Simulation summary

HSE06 predicts that the In$_{Sb}$ defect in monoclinic BiSbTe$_3$ (P2/m) (ordered phase of the alloy) has a distance from the In atom to its nearest neighbour, Te (charge 0) of 2.94 Å, a displacement of the In atom from the lattice site (charge 0) of 0.04 Å, a distance from the In atom to its nearest neighbour, Te (charge -2) of 3.17 Å and a displacement of the In atom from the lattice site (charge -2) of 0.04 Å.